isolated Cr atom on H–Si(111) with one H bonded to every outermost Si atom; transition-state theory on HSE06//r²SCAN+rVV10 with r²SCAN+rVV10's prefactor (remark: the same calculation in r2SCAN+rVV10 missed its lab check on barriers; the program warned about an electronic state; may depend on the cell and k-mesh; only a scale, as the barrier is under 3 kT); rate constant k_hop(250 °C) per path, easiest direction 1.8e+11 s⁻¹; rate constant k_hop(400 °C) per path, easiest direction 3.1e+11 s⁻¹
a single H adatom on Cu(110); transition-state theory on PBEsol with r²SCAN+rVV10's prefactor (remark: the same calculation in r2SCAN+rVV10 missed its lab check on barriers); rate constant k_hop(25 °C) per path, easiest direction 1.6e+11 s⁻¹; rate constant k_hop(100 °C) per path, easiest direction 4.1e+11 s⁻¹; rate constant k_hop(250 °C) per path, easiest direction 1.2e+12 s⁻¹
single Cu atom adsorbed on clean GaAs(110); transition-state theory on r²SCAN+rVV10 (remark: this method missed its lab check on barriers; the adatom is metastable, as it's lower once it enters or rearranges the surface); rate constant k_hop(25 °C) per path, easiest direction 1.9e+10 s⁻¹; rate constant k_hop(100 °C) per path, easiest direction 4.9e+10 s⁻¹
single Ti atom adsorbed on clean TiN(100); transition-state theory on rev-vdW-DF2 with r²SCAN+rVV10's prefactor (remark: the same calculation in r2SCAN+rVV10 missed its lab check on barriers; the program warned about an electronic state); rate constant k_hop(25 °C) per path, easiest direction 2.8e+08 s⁻¹; rate constant k_hop(100 °C) per path, easiest direction 1.7e+09 s⁻¹; rate constant k_hop(250 °C) per path, easiest direction 1.3e+10 s⁻¹; rate constant k_hop(400 °C) per path, easiest direction 4e+10 s⁻¹